Computed values

Q: What does r2SCAN give for tetragonal PdLa2BaO5 (space group P4/mbm)?
A: The Pd–O nearest-neighbor distance is 2.01 Å, the La–O nearest-neighbor distance is 2.34 Å and the Ba–O nearest-neighbor distance is 2.97 Å.